Within EAM (force field), Al3CoNi2 (space group P-3m1, #164) is found to have a mixing enthalpy with respect to Pm-3m NiAl and Pm-3m CoAl of -44.18 meV per atom.